Computed values

- α-cristobalite SiO2(101) with 4.9 single silanols per nm², band of the bend of OH bonded to Si (mixed with the rock of CH3 bonded to N; the higher in wavenumber of 2 such; one mode per cell) at the reacting site before the step O-Hf(C5H5)(NMe2)2* → O-HfH(C5H5)(NMe2)* + MeN=CH2 (earlier: HfCp(NMe2)3 binds at O-H and loses NMe2 as HNMe2), 1.6 nm² cell: r2SCAN+rVV10 contribution of the assigned motion to the band 48 %